Simulation summary

We ran sX-LDA on Nb2Pb2BaO8 (R3m) (remark: doubtful: it includes the strain energy of another functional's geometry) and found that its mixing energy relative to Ba3Nb2O8 and Pb3Nb2O8 in the R-3m structure is 0.698 meV per atom.